* Np2Pt2In (P4/mbm, #127): r2SCAN (remark: not the ground state) density of states within about 0.2 eV of the Fermi level 0.899 states/eV per atom, spin polarisation near the Fermi level 45.62 %, largest spin moment on one atom 3.652 μB
* ZrSe2I2 (C2/m, #12): r²SCAN+D3(BJ) formation energy -1.19 eV per atom